Simulation summary

Crystal, Symmetry, Case, Theory, Remark, Result
bilayer of PtSSe (S-Pt-Se from the bottom) in AbC CaB stacking, -, "site letters run upward through the stack, cations lowercase and anions uppercase", DFT (LDA), not checked against measurements, "E_rel (reference: AbC AbC stacking) 175.56 meV per unit cell; vertical distance between the nearest atomic planes of adjacent layers 3.590 Å; out-of-plane potential difference (top minus bottom, in vacuum) 1234.2 mV"
theta-Al2O3, C2/m, "vacancy-Hf pair (V_Al–Hf_Al), charge 0, spin 1, on the Al site with 4 O at a mean 1.77 Å and the Al site with 4 O at a mean 1.77 Å, about Cs symmetry, nucleus: Al with 6 O at 1.86 to 2.02 Å, 1.89 Å from the atom with the most spin, mean of 2 alike", PBEsol on HSE06 geometries, the ground state is unsure; the isotropic part lacks core polarization, isotropic hyperfine parameter a for ²⁷Al -10.1 MHz; ²⁷Al dipolar hyperfine coupling b (A_∥ = a_iso + 2b) 0.42 MHz
"HNMe2 adsorbed on Si(111), with one F on each top Si atom", -, "coverage 0.87 × 10¹⁴ cm⁻², molecular state", rev-vdW-DF2//r2SCAN+rVV10, not checked against measurements; an idealized termination, ΔE_ads (negative means binding) -0.59 eV
the first intermediate in the aqueous cleavage of the Si-N bond of Si(OH)3-NHSiF3 (a cluster model of silicon nitride) by water (helped by H3PO4), -, "3 further explicit waters, etchant at 1 mol/L, associative path; at this point: adduct", ωB97M-V/SMD//B3LYP-D4, -, Si-N WBO (bond to leaving group) 0.39; intrinsic atomic orbital (IAO) charge on the Si center 1.86 e; IAO atomic charge on the departing N atom -1.00 e
WC, P-6m2, "Hf migration by the vacancy mechanism, on W's site, paired with a vacancy of W", RPBE on r2SCAN geometries, not checked against measurements; may not be converged with the cell's size, "E_b(solute–vacancy), with E_b > 0 for attraction 0.58 eV"
fragmentation of surface-bound Al(C2H5)3 into Al(C2H5)2 and C2H5 adsorbates on Al-terminated Al3Ti(110) after preadsorption of 17.9 × 10¹⁴ Ti atoms/cm², -, A = 1.4 nm², harmonic transition-state theory on optB88-vdW//rev-vdW-DF2, "the same calculation in rev-vdW-DF2 missed its lab check on clean surfaces' barriers; the program warned about an electronic state; no saddle, and the path may rise further; may be too fast, as any rise to the separated fragments isn't counted", log10 of the reaction probability per incident gas molecule at 300 °C 0.0
"MFM capacitor at 0 V (ferroelectric: Pca21 Hf0.5Zr0.5O2 (001), both electrodes: Si-terminated CoSi2 (001))", -, "8 cation planes thick, ordered alloy, fluorite-type CoSi2 strained to fit the film, abrupt single-domain model, polarization counted from cubic fluorite, with 1/2 O removed for each outermost cation at its top interface, at the top electrode", r2SCAN+rVV10, this method missed its lab check; the electrode is strained by up to 5.1%; includes any change in the interface's bonding, change in electron barrier height on polarisation reversal (pointing away from the electrode minus towards it) 0.47 eV; effective interfacial screening length 0.039 Å
α-cristobalite SiO2(101) with 4.9 single silanols per nm², -, "band of the antisymmetric C-H stretch of CH3 bonded to Ga (4 modes per cell) at the reacting site after the step O-SiMe3* + GaMe3 → O-GaMe2* + SiMe4 (earlier: SiMe3(NMe2) binds at O-H and loses NMe2 as HNMe2), 1.6 nm² cell", DFT-PBEsol, the product may have lower forms, mean bond length ⟨r⟩ of the stretching bonds 1.102 Å
AsGa, -, "Fe interstitial (Fe_i), charge +1, spin 3/2, about C3v symmetry, nucleus: Fe with 4 Ga at 2.56 to 2.62 Å and 6 As at 2.78 to 2.89 Å, part of the defect and with the most spin", hybrid DFT (HSE06), "transition-metal guests' couplings missed their lab check; the orbital term is left out, and may be large", principal component of the ⁵⁷Fe hyperfine tensor (smallest in absolute value) -10.9 MHz; intermediate-magnitude eigenvalue of the iron-57 hyperfine A-tensor -18.3 MHz; ⁵⁷Fe hyperfine A-tensor principal value (largest in magnitude) -18.3 MHz; core-electron contribution to the iron-57 contact hyperfine constant -31.0 MHz
amorphous Ga-Zn oxide (Ga:Zn = 2:1), -, "Ga atom (neighbours O at 1.81, 1.88, 1.88 and 1.89 Å; nearest metal Ga at 2.88 Å; 2.05 Å from the defect) at an O vacancy (charge +1; the missing O was bonded to 2 Ga and 2 Zn; nearest metals Zn at 1.8 Å, Zn at 1.8 Å, Ga at 2.1 Å, Ga at 2.4 Å and Ga at 3.5 Å)", LAK on r2SCAN geometries, not checked against measurements; a learned potential made the glass; the isotropic part lacks core polarization; this form is never the stable one in HSE06, ⁶⁹Ga isotropic HFC constant 35.0 MHz; ⁶⁹Ga hyperfine tensor eigenvalue closest to zero 30.5 MHz; principal ⁶⁹Ga HFCC (middle in magnitude) 31.6 MHz; principal ⁶⁹Ga HFCC (largest in magnitude) 42.8 MHz
dissociation of adsorbed CCHCHCHCHC into 2 adsorbed CHCHC on the Si-terminated Mo5Si3(110) surface, -, -, optB88-vdW//rev-vdW-DF2, not checked against measurements, reaction energy at infinite separation of the adsorbed species 0.66 eV
"aqueous conversion of [Cu(C5H7O2)2]⁻ (distorted trigonal planar, singlet, ligand bound by 1 C and 2 carbonyl O) to [Cu(C5H7O2)2(H2O)]⁻ (seesaw, singlet, ligand bound by 3 carbonyl O)", -, "balanced by liquid water; ligand, in any protonation state: acetylacetonate", ωB97M-V/SMD//B3LYP-D4 with no outer waters, not checked against measurements, standard-state Gibbs free energy change (25 °C) 30.3 kJ mol⁻¹
amorphous InZnO_x (In/Zn = 1/5), -, "Zn atom (with a share of the trapped electrons; neighbours O at 1.95, 1.95 and 2.03 Å; nearest metal Zn at 2.69 Å; 2.57 Å from the defect) at interstitial H (charge -1; as a hydroxyl; nearest metals Zn at 2.4 Å, Zn at 2.6 Å, Zn at 2.7 Å, Zn at 2.9 Å and Zn at 3.0 Å)", DFT (r2SCAN), "not checked against measurements; a learned potential made the glass; it may ionize in a larger cell; metals trap two of the electrons, and in HSE06 such forms are almost never as stable as charge +1; without the cell's charged background, about 0.2 eV higher per unit of positive charge; with the core hole its sign may differ", initial-state Zn 1s core-level binding energy shift relative to the Zn average in the defect-free film 0.46 eV; initial-state zinc 1s core-electron binding energy minus that of the same atom without the defect 0.94 eV
free-standing (010) slab of polar orthorhombic (Pca21) HfO2 with 6 cation layers, -, "polar axis c, 2×1 cell, bare, doped with 1 Si for Hf per 53 Å² cell, dopants in the outermost cation layer at the face with the higher vacuum level before doping", one-shot HSE06 on r2SCAN+rVV10 orbitals and geometries, not checked against measurements, "Si solution energy E_sol (α-cristobalite as source, monoclinic HfO2 as by-product) -0.289 eV per Si"
interstitial H atom near the interface of a SiO2 layer on Ge(001), -, "position 1.0 Å into a-SiO2 from interface 2, 1 O nearest neighbours at charge +1, 1 Ge nearest neighbours at charge -1, E_F at the top of the Ge valence band, chemical potential set by H2 molecules", HISS, one site in one model; not checked against measurements, E_form(q = +1) 0.15 eV
clean Mo(110), -, "band of the C-O stretch of O bonded to C and two Mo (the higher in wavenumber of 2 such; one mode per cell) at the reacting site after the step CoCp(CO)2 → Co(C5H5)(CO)* + CO*, simulation cell of 1.1 nm²", DFT-PBEsol, not checked against measurements; the product may have lower forms, I_IR per cell (E ⊥ surface) 12 km/mol
aqueous-phase scission of the zirconium–oxygen bond in Zr(OH)3-OZr(OH)3 (a molecular model for ZrO2) by H3PO4, -, "+1 explicit H₂O, etchant 1 mol/L, metal coordinates the incoming group first", ωB97M-V/SMD//B3LYP-D4, "this method missed its lab check; in ωB97M-V/SMD it lies below a neighboring minimum, so is no barrier from that side; includes the metal's uptake of water; the metal may hold too few waters; forms with a further bridge, which can be much lower, were left out", "relative Gibbs energy of TS1 (Zr-O formation, 25 °C, separated reactants taken as zero) -41.9 kJ mol⁻¹"
reaction PtCl2(CO)2* → PtCl2(CO)* + CO* on Si-terminated PtSi(011) (axes b < a < c) precovered with 5.7 I per nm², -, A = 1.58 nm², optB88-vdW//rev-vdW-DF2, "the same calculation in rev-vdW-DF2 missed its lab check on clean surfaces' barriers; the surface itself rearranges; the layer rearranges into a higher form than its reference, and a lower one may exist; getting through the layer probably has a higher barrier; only an estimate, as no saddle converged", TS energy vs. gas-phase reactant 0.65 eV
"octafluorocyclobutane adsorbed on chlorinated rutile TiO2(110), with 2.6 terminal Cl and 2.6 bridging Cl per nm²", -, "coverage 0.87 per nm², intact", r2SCAN+rVV10, -, sum of the net atomic Bader charges over the adsorbate -0.04 e; change in vacuum level on adsorption -0.31 eV
bare AlN(10-10), -, "etch step CH2F2(g) → CH2 (on 1 N) + 2 F (each on 1 Al), with the surface's Al-N formed, and Al-N parted (CH2F2 breaking its C-F bond), 0.93 nm² cell", HSE06-D3(BJ)//r2SCAN+rVV10, not checked against measurements; crowded by its periodic images, energy change on adsorption of the intact reactant (negative if bound) -0.87 eV; ΔE (separated reactants → product) -5.48 eV
(2×1) Ge(100) with one bromine atom chemisorbed on each atom of the surface dimers, -, "etch step (*Ge)2GeBr2 + HBr(g) → (*Ge)GeBr3 + *GeH (HBr breaking the Ge-Ge back bond; once the site has reacted with 1 HBr), in-plane cell area of 1.28 nm²", transition-state theory on rev-vdW-DF2//r2SCAN+rVV10, r2SCAN+rVV10 missed its lab check on barriers; a higher saddle may lie on the way; includes the strain of a crowded layer, "log10 reaction rate (s⁻¹ per free site, from gas, 1 Torr, 25 °C) -15.7; log10 reaction rate (s⁻¹ per free site, from gas, 1 Torr, 250 °C) -7.9; log10 reaction rate (s⁻¹ per free site, from gas, 1 Torr, 600 °C) -3.6; log₁₀[k(25 °C)/s⁻¹] for reaction from the adsorbed complex -9.9; log₁₀[k(250 °C)/s⁻¹] for reaction from the adsorbed complex -0.7"
amorphous GaZnO_x (Ga/Zn = 1/1), -, "O atom (bonded to 1 Ga and 3 Zn; 3.60 Å from the defect) at an O vacancy (charge 0; the missing O was bonded to 2 Ga and 1 Zn; nearest metals Ga at 1.2 Å, Ga at 1.7 Å, Zn at 2.7 Å, Ga at 3.1 Å and Zn at 3.3 Å)", DFT (r2SCAN), such values missed their lab check; a learned potential made the glass, NQCC C_Q for ¹⁷O -3.68 MHz; EFG asymmetry parameter η 0.47
ligand redistribution TiH3Br(g) + SiH4(g) → TiH4(g) + SiH3Br(g), -, -, ωB97X-D3(BJ), -, "d(Ti-Br) for the reacting bond of reactant 1 2.31 Å; Mayer's bond order for the reacting titanium-bromine bond in the first-listed reactant 1.13; q(Ti) (Hirshfeld, reactant 1) 0.49 e; internuclear distance of the reacting Si–H bond in the second reactant 1.48 Å; Si–H Mayer bond order in the second reactant (reacting bond) 0.96; Hirshfeld (stockholder) charge of silicon in the second reactant 0.29 e"
"SiH3N(CH3)2* → SiH2N(CH3)2* + H* on Br-precovered, Si-terminated Mo3Si(110) (7.4 Br/nm²)", -, A = 1.35 nm², rev-vdW-DF2, getting through the layer probably has a higher barrier, d(Si–H) at the transition state for the bond being cleaved 2.39 Å; magnitude of the TS imaginary frequency with the slab atoms held fixed 362 cm^-1; net Bader charge of the adsorbate at the transition state -0.63 e; change in forward activation energy on including zero-point energy 0.00 eV